When an F atom (bonded to Mo; F-Mo 1.85 Å) of intact adsorbed MoF6 on bare GaN(10-10) surface (adsorbate coverage of 1.01 per nm²) is calculated with r2SCAN on r2SCAN+rVV10 geometries (remark: less sure, as electrons probably drifted into a level that the hole pulls down), the Q_Bader of F (final state, incl. core-hole charge) is 0.06 e and the ΔN_Bader of the adsorbate (core-hole state minus ground state, overestimates charge transfer) is 0.55. We ran r2SCAN on r2SCAN+rVV10 geometries on an F atom (bonded to 2 Zn of the surface) of reacted XeF2 (split into FXe (on O) and F (on Zn)) on fluorinated wurtzite ZnO(10-10) slab, 11.9 F per nm² (adsorbate coverage of 0.75 per nm²) (remark: the surface is metastable, as it has a lower form; other products may be lower) and found that its Bader atomic charge q(F) in the electronic ground state is -0.80 e, its Q_Bader of F (final state, incl. core-hole charge) is -0.07 e and its ΔN_Bader of the adsorbate (core-hole state minus ground state, overestimates charge transfer) is 0.19.